First-principles data

α-cristobalite SiO2 (101) with silanol number α_OH = 4.9 nm⁻² (single silanols), surface O atom (bonded to Si, and to Si of the adsorbate; level with the adsorbate-free surface's top heavy atom) beside the adsorbed product of the step O-Si(SiCl3)Cl2* + NH3 → O-Si(SiCl3)Cl(NH2)* + HCl (earlier: Si2Cl6 binds at O-H and loses Cl as HCl; SiCl3 = trichlorosilyl), adsorbate coverage of 0.61 per nm²
functional: r2SCAN+rVV10
remark: the product may have lower forms
interatomic distance between bonded O and Si atoms: 1.61 Å
O(surface)-Si(adsorbate) bond distance: 1.60 Å